Compound	Space group	Method	Wavelength at the reflectance minimum [nm]	R at the reflectance dip [%]
Hf4Ge2CN	P-3m1	DFT-r2SCAN	540	49
HfNb2Be9	R-3m	DFT-r2SCAN	480	48
vanadium copper aluminum carbide (V₄CuAlC₂)	P6̄m2, #187	DFT-r2SCAN	410	43
Fe-Pd-Pt compound Fe₂Pd₂Pt	Immm, #71	DFT-r2SCAN	690	57
LaMg11Pt	C2/m	DFT-r2SCAN	420	65
MoRh6In	P4/mmm	DFT-r2SCAN	670	67
CaLaAl2	Amm2	DFT-r2SCAN	610	49
ZrSnS2	R-3m	DFT-r2SCAN	520	31
La-Mg-Ni-Sn compound LaMgNiSn₂	P4/nmm, #129	DFT-r2SCAN	470	45
La-Ir-Pt compound La₄IrPt₂	C2/m, #12	DFT-r2SCAN	520	40
Ba-Ir-Zn-Sn compound Ba₂Ir₃ZnSn₄	P4̄m2, #115	DFT-r2SCAN	700	59
calcium palladium silicide (CaPd₄Si₁₂)	Im3̄, #204	DFT-r2SCAN	500	51